Calculated properties

crystal; system; functional; remark; ground-state QTAIM charge of Ir [e]; q_Bader(Ir) with the core hole (hole charge included) [e]
bare Ir(111) surface; "surface Ir atom (bonded to 9 Ir, and to Sn of the adsorbate; level with the adsorbate-free surface's top heavy atom; one of 2 alike) beside intact adsorbed Sn(NMe2)4, surface concentration Γ = 0.98 nm⁻²"; r2SCAN on r2SCAN+rVV10 geometries; "partly dissociated, with a bond stretched by over 18%; at best metastable, as a reacted form is lower"; -0.22; -0.36